DFT results

DFT (r2SCAN) run on Y₈Rh₃Pt₂₁ [No. 225] finished: theoretical density = 15.55 g/cm³, energy relative to the most stable decomposition products = 17 meV/atom, E_coh = 6.25 eV per atom, total DOS at the Fermi energy = 0.70 per eV per atom